Simulation summary

When CdHgZn2S3Se (Cm) is calculated with DFT-r2SCAN, the average electron effective mass is 0.13 m₀.

We ran DFT-HSE06 on Fe4Sb4Se3S (P1) and found that its calculated electronic band gap is 1.2 eV.